First-principles data

| compound | symmetry | case | method | remark | result |
|---|---|---|---|---|---|
| tetragonal Cu₃InSb₂ (copper indium antimonide) | I4/mmm, no. 139 | - | DFT (PBEsol) | - | calculated bandgap energy 0.00 eV |
| tetragonal BeCdSn₂As₄ (beryllium cadmium tin arsenide) | I4̄, no. 82 | - | DFT (PBEsol) | - | cell volume per atom 24.8 Å³/atom |
| rhombohedral Ga₅N₄As | R3m, no. 160 | - | DFT (PBEsol) | - | lowest optical phonon frequency at Γ (imaginary shown as negative) 41.01 cm-1 |
| Cu2ThSb2 | P-3m1 | - | r²SCAN+D3(BJ)-ATM+SOC | - | cell volume per atom 23.2 Å³/atom |
| trigonal AuGeSb | P3m1, no. 156 | - | optB86b-vdW | - | heat of formation 0.02 eV atom⁻¹ |
| Hf2N2S | I4/mmm | - | DFT (r2SCAN) | - | static relative permittivity 14.3 |
| Ti2SSe3 | Pm | - | HSE06+D3(BJ) | - | calculated bandgap energy 0.00 eV |
| SrMgSSe | R3m | - | PET-OMat-S (machine-learned potential) | - | cell volume per atom 24.1 Å³/atom |
| hexagonal intermetallic LaPd₂Al | P6₃/mmc, no. 194 | - | DFT (PBEsol) | - | ρ(300 K) 18.8 μΩ-cm |
| orthorhombic intermetallic VWRhPt | Pmmm, no. 47 | +3% shear strain between [100] and [001] | PET-OMat-S (machine-learned potential) | - | elastic strain energy 6.541 meV atom⁻¹; τ_shear 4.818 GPa |
| cubic intermetallic Li₃Ga | Fm3̄m, no. 225 | -2.4% biaxial strain in the (110) plane | HSEsol | without LO-TO splitting | highest-frequency Γ mode without LO–TO splitting 425 cm-1 |
| triclinic InPOTeSe₂ | P1, no. 1 | - | DFT (r2SCAN) | doubtful | electron band mass 0.85 m_0 |
| Ta2NbPt3Al6 | Cmmm | - | PET-OMat-S (machine-learned potential) | - | Debye temperature Θ_D from the average sound velocity 304.0 K |
| triclinic ZnAl₂Se₃Te | P1, no. 1 | - | DFT-LDA | doubtful | hole effective mass m_h* harmonically averaged over directions 0.349 m_0 |
| Hf4Si3Ge | Pmm2 | - | r²SCAN+SOC | - | density of electronic states g(E) within roughly 0.2 eV on either side of the Fermi level 0.326 states/eV per atom |
| rhombohedral intermetallic Ti₂CoAl₃ | R3̄m, no. 166 | on the lattice of Ti2AgAl3 | hybrid DFT (HSE06) | - | lowest optical phonon frequency at Γ (imaginary shown as negative) 84.63 cm-1 |